DFT (r2SCAN) predicts that chalcopyrite CuBSe2 (I-42d, tetragonal) (at a pressure of 3 GPa) has a hole mass (harmonic mean over directions) of 0.383 m_e.

DFT (r2SCAN) gives Rb2LiAlH6 (Fm-3m, cubic) a hole mass (harmonic mean over directions) of 0.705 m_e and a median energy of the optical transitions of 7.255 eV.

DFT (LDA) predicts that In3GaSe3S (Cm) has a hole mass (harmonic mean over directions) of 0.203 m_e.

DFT (PBEsol) gives Si2CN4 (Aea2, orthorhombic) ([010] axis strained by +1%, remaining dimensions unchanged) (remark: doubtful) a hole mass (harmonic mean over directions) of 2.067 m_e.

DFT (PBEsol) gives C3H12AlN (R3m, rhombohedral) (using the C3H12GaN cell parameters) (remark: doubtful) a hole mass (harmonic mean over directions) of 3.028 m_e.

BLYP gives Pb2NbIrO6 (Fm-3m) (remark: doubtful) a hole mass (harmonic mean over directions) of 1.766 m_e.

DFT (PBEsol) gives CaGa4O7 (C2/c, monoclinic) ([100] axis strained by +2.4%, remaining dimensions unchanged) (remark: doubtful) a hole mass (harmonic mean over directions) of 1.682 m_e.

rVV10 gives BiInSe3 (R3m, rhombohedral) a hole mass (harmonic mean over directions) of 0.386 m_e.

DFT (PBEsol) gives Cs2SiS3 (C2/m) (+3% uniaxial strain along [100], other dimensions held) a hole mass (harmonic mean over directions) of 1.960 m_e, an energy relative to the unstrained cell of 2.285 meV/atom and a uniaxial stress, positive in tension of 0.776 GPa.

DFT (r2SCAN) predicts that Ca2SnO4 (Pbam, orthorhombic) ((010) biaxial strain, ε∥ = +3%, ε⊥ = 0) (remark: doubtful) has a hole mass (harmonic mean over directions) of 2.063 m_e.

DFT (r2SCAN) gives CdPb4S4Se (R3m, rhombohedral) a hole mass (harmonic mean over directions) of 0.249 m_e.

HSE06+D3(BJ) gives C6H4ClNO (P2_1, monoclinic) (at a pressure of 1 GPa) (remark: doubtful) a hole mass (harmonic mean over directions) of 8.229 m_e.

BLYP+D3(BJ) gives Mg2SnSiAs4 (I-4) (+2% biaxial strain in the (100) plane, other dimensions held) a hole mass (harmonic mean over directions) of 0.200 m_e.

rVV10 predicts that C3H9ClSi (P2_1/m, monoclinic) (+5.4% shear, axes [001] and [010]) (remark: doubtful) has a hole mass (harmonic mean over directions) of 2.009 m_e.

SCC-DFTB+LJ (tight binding) predicts that C32H34N2O2S2 (P-1, triclinic) (at a pressure of 1.5 GPa) (remark: doubtful) has a hole mass (harmonic mean over directions) of 9.120 m_e.

DFT (r2SCAN) predicts that Hf2ZrGeO8 (P-42m, tetragonal) (remark: doubtful) has a hole mass (harmonic mean over directions) of 2.797 m_e.